{"formula": "Mg₇Ga", "sg": "No. 187", "xc": "r2SCAN", "heat of formation [eV/atom]": 0.0}
{"formula": "C₁₂H₁₂F₃NO₃S", "sg": "No. 1", "xc": "r2SCAN+rVV10", "heat of formation [eV/atom]": -0.4}
{"formula": "Sr₂DyCu₂GaO₇", "sg": "No. 46", "xc": "r2SCAN", "heat of formation [eV/atom]": -2.4}
{"formula": "C₉H₆N₆", "sg": "No. 2", "xc": "r2SCAN+rVV10", "heat of formation [eV/atom]": 0.1}
{"formula": "YTi", "sg": "No. 57", "xc": "r2SCAN", "heat of formation [eV/atom]": 0.1}
{"formula": "RbLaMgBr₆", "sg": "No. 163", "xc": "r2SCAN+rVV10", "heat of formation [eV/atom]": -2.0}
{"formula": "Ba₂Ni₂Cu", "sg": "No. 166", "xc": "r2SCAN+rVV10", "heat of formation [eV/atom]": 0.0}
{"formula": "YTh2B6C3", "sg": "P6/mmm", "xc": "r2SCAN", "heat of formation [eV/atom]": -0.6}
{"formula": "V₆NS₂", "sg": "No. 12", "xc": "r2SCAN", "heat of formation [eV/atom]": -0.8}
{"formula": "Rb₂CuBr₅", "sg": "No. 107", "xc": "r2SCAN+rVV10", "heat of formation [eV/atom]": -1.2}
{"formula": "Co₄Zn₃", "sg": "No. 139", "xc": "r2SCAN", "heat of formation [eV/atom]": 0.0}
{"formula": "Sc3SeI4Br3", "sg": "P3m1", "xc": "r2SCAN+rVV10", "heat of formation [eV/atom]": -1.7}